Computed values

r2SCAN+SOC run on Pd₃Pb₂Ge (space group R-3m) (remark: doubtful: it includes the strain energy of another functional's geometry) finished: ΔEf = -0.20 eV/atom
DFT (LDA) run on Fe2MnPt3Ni2 (space group Cmmm) (remark: doubtful: it includes the strain energy of another functional's geometry) finished: ΔEf = -0.08 eV/atom
DFT-PBE run on La3Ni3P7 (space group Amm2) finished: ΔEf = -0.91 eV/atom
MACE-MPA-0 (machine-learned potential) run on AlScGa₄In₂S₁₂ (space group P1) (remark: doubtful: it relaxed to a cell whose proportions differ from the given one's by over 8%) finished: ΔEf = -0.75 eV/atom
rev-vdW-DF2 run on Ge₄SnC₃ (space group P3m1) (remark: doubtful: it includes the strain energy of another functional's geometry) finished: ΔEf = 0.68 eV/atom
DFT (LDA) run on Nb₃HfO₈ (space group C2/m) finished: ΔEf = -3.28 eV/atom
SevenNet-0+D3(BJ) (machine-learned potential) run on Al₄Te₂SeS (space group P3m1) finished: ΔEf = -0.48 eV/atom
DFT (LDA) run on ZnSnO₂ (space group Cmc2₁) (remark: doubtful: it includes the strain energy of another functional's geometry) finished: ΔEf = -1.40 eV/atom